crystal	symmetry	system	method	remark	conduction-band effective mass [mₑ]
trigonal Mg2 O3 Zn1	No. 164	+2% biaxial strain in the (0001) plane	r²SCAN	-	0.37
orthorhombic ordered W0.75Mo0.25Se2	No. 44	-	GGA-PBE	doubtful	0.48